{"compound": "Ti2Ta3Ru", "space_group": "P63/mmc", "method": "r²SCAN", "principal component of the electric field gradient at the titanium site [×10²¹ V/m²]": -3.33, "EFG asymmetry (Ti)": 0.00, "Ti quadrupolar coupling constant C_Q (absolute value) [MHz]": 19.9, "highest NQR transition frequency for Ti [MHz]": 4.27, "principal component of the electric field gradient at the tantalum site [×10²¹ V/m²]": -8.42, "EFG asymmetry (Ta)": 0.04}
{"compound": "C18H8BrClF2O3", "space_group": "P-1, no. 2", "method": "r²SCAN+rVV10", "Cl quadrupolar coupling constant C_Q (absolute value) [MHz]": 70.5, "highest NQR transition frequency for Cl [MHz]": 35.4}
{"compound": "CoFeP", "space_group": "P-62m, no. 189", "method": "r²SCAN", "Im ε_inter at ħω = 3 eV": 17, "Im ε_inter at ħω = 5 eV": 7.4}
{"compound": "FrGdMo2O8", "space_group": "P2/c, no. 13", "method": "r²SCAN+U", "c-axis hole effective mass [m0]": 2.3, "effective mass of holes in the b direction [m0]": 3.5, "m_h* normal to the bc plane [m0]": 46}